DFT results

Formula & Space group & Case & Functional & Remark & Result \\
\hline
Fe3RhPd2 & Cmmm, #65 & (100) slab, 3.8 Å film & DFT (PBEsol) & - & mean NN distance 2.522 Å; film thickness measured between the outermost atomic centers 2.149 Å; min. internuclear distance 2.490 Å \\
Mg2Zn2S3Se & P4/mmm, #123 & - & DFT (r2SCAN) & - & E_form -1.11 eV atom⁻¹ \\
Heusler MnCo2Si & - & Ru substituting for Mn, 1 in 8 & DFT (PBEsol) & - & density of states within about 0.4 eV of the Fermi energy 0.504 states/eV per atom; spin polarisation of the electronic states near the Fermi level 18.16 %; net magnetic moment of the simulation cell (spin only) 39.53 μ_B; maximum local spin moment 2.943 μ_B \\
In2GaAlN2P2 & Pm, #6 & - & DFT (r2SCAN) & - & mean shortest distance from Ga to any other atom 2.021 Å; mean shortest distance from In to any other atom 2.226 Å \\
TaWCN & P-6m2, #187 & (11-20) slab, 5.8 Å film & r2SCAN+SOC & - & electron work function 4.59 eV \\
ordered CdS0.5Se0.5 & I-42d, #122 & - & PET-OMat-S+D3(BJ) (machine-learned potential) & - & atomic volume 26.9 A^3/atom \\
TaMoS4 & Pmma, #51 & two-dimensional structure, 1 layer & rVV10 & - & energy of cleavage 0.47 J/m^2 \\
Bi4TeSe5 & Cm & - & SevenNet-0+D3(BJ) (machine-learned potential) & - & E_form -0.39 eV atom⁻¹ \\
InGa2AlP4 & P3m1 & (11-20) surface, 9.8 Å film & BLYP+D3(BJ) & doubtful: it includes the strain energy of another functional's geometry & surface energy per unit area 1.02 J/m^2 \\
Ca6NbO8 & Fm-3m & neutral O interstitial, 30-atom cell & DFT (r2SCAN) & - & density of states within about 0.4 eV of the Fermi energy 0.000 states/eV per atom \\
HfAgZn & I4mm, #107 & neutral Zn vacancy, 27-atom cell, from the pure elements & DFT (PBEsol) & - & ΔEf 1.71 eV \\
Ag2GaBS4 & C2 & - & hybrid DFT (HSE06) & - & electron effective mass m* 0.22 mₑ \\
MoPd3 & I4/mmm, #139 & neutral Mo vacancy, 36-atom cell & DFT (r2SCAN) & - & average outward breathing displacement of the defect's nearest neighbours 0.017 Å; largest host-atom relaxation distance 0.052 Å \\
Sr2Ag3InGa4 & P-4m2 & neutral Ag vacancy (5-fold site), 30-atom cell & DFT (r2SCAN) & - & average outward breathing displacement of the defect's nearest neighbours -0.229 Å; largest host-atom relaxation distance 0.327 Å \\
LaScBi2O6 & R3, #146 & Si substituting for Bi (site 2 of 2), 1 in 6 & DFT (r2SCAN) & - & average of the 6 shortest interatomic distances from the doping site 1.822 Å \\
Ti3IrO & Cmcm, #63 & (110) slab, 11.4 Å film & DFT (r2SCAN) & doubtful: the cells may differ in a second way, such as a distortion that only some of them made, so their differences needn't come from the stated change & surface energy per unit area 2.22 J/m^2 \\